Task: estimate the r2SCAN+rVV10 result for the ligand transfer O* + Hacnac → O-H* + acnac* (acnac = 4-iminopent-2-en-2-olate), which hands acnac to a top Sn atom (originally bonded to 5 O) on adsorbate-free rutile-type SnO2(110) (1.29 nm² cell) (remark: sensitive to the slab's thickness).
Answer: length of the newly formed N-Sn bond in the product 2.16 angstrom and length of the newly formed H-O bond in the product 0.97 angstrom